compound & case & method & result \\
\hline
gaseous TiF2(NH2)⁺ & singlet, cation of: amidodifluorotitanium & ωB97X-D3(BJ) & net atomic charge of titanium in the Hirshfeld scheme 1.14 e; Hirshfeld charge q(F) per atom -0.15 e; Hirshfeld group charge q(NH2) of the amido ligand 0.16 e \\
gaseous TiCp2Cl2⁺ & doublet, cation of: dichlorobis(cyclopentadienyl)titanium & ωB97X-D3(BJ) & net atomic charge of titanium in the Hirshfeld scheme 0.32 e; Hirshfeld partial charge on each cyclopentadienyl group 0.45 e; Hirshfeld charge q(Cl) per atom -0.12 e; Hirshfeld ρ$_s$(Ti) -0.03; Hirshfeld spin population on each cyclopentadienyl ligand 0.42; Hirshfeld spin on each Cl 0.10 \\
gaseous TiF2Cl & name: chlorodifluorotitanium & ωB97X-D3(BJ) & net atomic charge of titanium in the Hirshfeld scheme 0.69 e; Hirshfeld charge q(F) per atom -0.25 e; net atomic charge of chlorine in the Hirshfeld scheme -0.19 e; Hirshfeld ρ$_s$(Ti) 0.99; Hirshfeld spin on each F 0.00; Hirshfeld ρ$_s$(Cl) 0.01 \\
gaseous TiOF⁺ & singlet, cation of: fluorooxotitanium & ωB97X-D3(BJ) & net atomic charge of titanium in the Hirshfeld scheme 1.37 e; net atomic charge of oxygen in the Hirshfeld scheme -0.22 e; net atomic charge of fluorine in the Hirshfeld scheme -0.15 e \\
gaseous Ti(NH2)3(NMe2)⁺ & doublet, cation of: triamido(dimethylamido)titanium & ωB97X-D3(BJ) & net atomic charge of titanium in the Hirshfeld scheme 0.66 e; lowest charge on any coordinated NH2 group from Hirshfeld population analysis -0.03 e; highest Hirshfeld charge on an NH2 ligand -0.02 e; dimethylamido ligand charge (Hirshfeld) 0.42 e; Hirshfeld ρ$_s$(Ti) -0.02; minimum Hirshfeld spin population on a single amido ligand 0.00 \\
gaseous TiCl3(OtBu)⁻ & doublet, anion of: (tert-butoxo)trichlorotitanium & ωB97X-D3(BJ) & net atomic charge of titanium in the Hirshfeld scheme 0.33 e; minimum Hirshfeld atomic charge q(Cl) -0.35 e; max. Hirshfeld charge on one Cl atom -0.34 e; Hirshfeld charge on the tert-butoxide ligand -0.29 e; Hirshfeld ρ$_s$(Ti) 0.89; minimum Hirshfeld atomic spin population ρ$_s$(Cl) 0.01 \\
gaseous Ti(NEt2)⁺ & triplet, rearranged, cation of: (diethylamido)titanium & ωB97X-D3(BJ) & net atomic charge of titanium in the Hirshfeld scheme 0.67 e; Hirshfeld ρ$_s$(Ti) 1.94 \\
gaseous Ti(NMe2)2(OH)2 & name: bis(dimethylamido)dihydroxotitanium & ωB97X-D3(BJ) & net atomic charge of titanium in the Hirshfeld scheme 0.58 e; algebraically smallest sum of Hirshfeld atomic charges over one N(CH₃)₂ ligand -0.10 e; maximum dimethylamido ligand charge (Hirshfeld) -0.07 e; min. Hirshfeld charge, single OH ligand -0.21 e; highest Hirshfeld charge on an OH ligand -0.20 e \\